RhAgP₂O₈ (space group P1̄, No. 2), Ag_P (q = 0), 36-atom cell
functional: PBEsol
remark: doubtful: it relaxed to a cell whose proportions differ from the given one's by over 8%
electronic density of states near the Fermi level (within about 0.4 eV): 0.411 states/eV per atom
spin polarisation near the Fermi level: 0.74 %
net spin magnetic moment per cell: 1.505 μB
maximum spin magnetic moment on a single atom: 0.397 μB

Hf₆NO (space group R3̄, No. 148)
functional: SevenNet-l3i5 (machine-learned potential)
second-order elastic constant C44: 45.00 GPa
ν_VRH: 0.353
aggregate compressional wave velocity V_P: 3.987 km/s
polycrystalline shear wave velocity: 1.899 km/s
elastic-constant Debye temperature T_D: 245.6 K